Q: What does transition-state theory on optB88-vdW//r²SCAN+rVV10 (no better than guessing on published processes) give for the initial uptake of tricarbonyl(trimethylenemethane)ruthenium after the inhibitor (dimethylamino)trimethylsilane (100 Pa; a full layer wherever it stays) on bare Ru(0001) versus 4H-SiC(0001), with one OH on each top Si atom (precursor at 10 Pa) (remark: r2SCAN+rVV10 missed its lab check on sticking probabilities; first steps on ideal surfaces, not a film's selectivity; this approach missed its lab check on selectivity; uptake on Ru(0001) is rough; uptake on hydroxylated SiC may be too high)?
A: The decimal log of the ratio of uptake rates on Ru(0001) and on OH-terminated SiC at 150 °C is 4.4, the decimal log of the ratio of uptake rates on Ru(0001) and on OH-terminated SiC at 250 °C is 3.2 and the decimal log of the ratio of uptake rates on Ru(0001) and on OH-terminated SiC at 350 °C is 2.4.